First-principles data

## the reaction Al(N(CH3)2)* → Al* + N(CH3)2* on Al/Cu-terminated η2-CuAl(001) (axes b < c < a)
rev-vdW-DF2 results
remark: this method puts whole depositions too far uphill
energy change of the surface reaction, each species adsorbed on its own: 0.25 eV

## elementary step *BF → *B + *F on Rh(100)
optB88-vdW//rev-vdW-DF2 results
remark: not checked against measurements
energy change of the surface reaction, each species adsorbed on its own: 0.98 eV

## the reaction CH2NH2* → CHNH2* + H* on Al-terminated D023-ZrAl3(110)
r2SCAN+rVV10//rev-vdW-DF2 results
remark: not checked against measurements
energy change of the surface reaction, each species adsorbed on its own: 0.94 eV

## hydroxylated (0001) surface of α-Al2O3 with a bridging OH density of 15.3 nm⁻², reaction O-H* + O-TaCl4* → (O)2TaCl3* + HCl (later ligand exchange; following O-H* + TaCl5 → O-TaCl4* + HCl; the grafted Ta is bonded to one O and two OH of the surface), 1.37 nm² cell
HSE06-D3(BJ)//r2SCAN+rVV10 results
remark: not checked against measurements
E_rxn to fully separated products: 0.79 eV
energy of reaction to the separated products, best of the sites examined: 0.60 eV
energy change of reaction up to the adsorbed products: 0.37 eV
energy needed to release the adsorbed product into the gas phase: 0.42 eV

## a-LaAlO3, reaction Al-O + NH3 → Al-NH2 + H-O of one molecule with one Al-O bond, at one 1.78 Å bond picked for a low transition state and for a low product, with the attacked Al bonded to 4 O, and the leaving O to 3 Al and 1 La at angles of 91°, 92° and 175° to the bond
r2SCAN+rVV10 results
remark: this method missed its lab check on reaction energies; a learned potential made the glass; other bonds change too; the search is unsure in glasses with a metal
reaction energy relative to the gas-phase molecule and the pristine glass (negative = exothermic): -0.10 eV

## otherwise H-covered Ge(001)-2×1, reaction SiH2CH3* + H* → SiH2* + CH4(g) (elimination from an adsorbed fragment; the group's CH3 leaves with the other site's H) at neighbouring atoms of two dimers in one row (Ge-SiH2CH3 and Ge-H), 2.56 nm² cell
HSE06-D3(BJ)//r2SCAN+rVV10 results
remark: not checked against measurements
energy of reaction to the separated products, best of the sites examined: 0.88 eV

## surface reaction Hf(NH2)I3(ads) → Hf(HI)(NH)I2(ads) on HfN(100) with Hf/N termination
r2SCAN+rVV10//rev-vdW-DF2 results
remark: this method puts whole depositions too far uphill
energy change of the surface reaction, each species adsorbed on its own: 2.50 eV

## CH2CCCCH* → CH2CCC* + CH* on Co/Si-terminated CoSi2(110)
RPBE//rev-vdW-DF2 results
remark: not checked against measurements
energy change of the surface reaction, each species adsorbed on its own: 0.09 eV